Calculated properties

formula, case, functional, remark, "ε(+2/0) − E_VBM, a-ZrO2 [eV]", (+2/0) charge transition level below the CBM of amorphous ZrO2 [eV], "ε(+2/0) − E_VBM, a-Al2O3 [eV]", (+2/0) charge transition level below the CBM of amorphous Al2O3 [eV]
an O vacancy near the interface of amorphous ZrO2 on amorphous Al2O3, "3.2 Å into the amorphous ZrO2 from interface 1, at a site bonded to 3 Zr", HSE06, one site in one model; the glass itself may hold the carrier; a lower structure may be missing; this method missed its lab check, 4.40, 0.67, 4.43, 1.01